DFT results

Si(100)-(2×1):F with one F per dimer atom, etch step (*O)(*Si)(*SiF)SiF + HF(g) → (*Si)(*SiF)SiF2···*OH (HF adding across the Si-O back bond; O inserted in one of its back bonds), cell area 1.18 nm² | r2SCAN+rVV10 | length of the new Si-F bond in the product: 1.65 Å | length of the new O-H bond in the product: 0.98 Å
α-cristobalite SiO2(101) at a surface fluorine density of 4.9 nm⁻², etch step (*O)3SiF + F(g) → (*O)2SiF2 + *O• (F• breaking the Si-O back bond, from the Si side), 1.63 nm² supercell | r2SCAN+rVV10 | length of the new Si-F bond in the product: 1.57 Å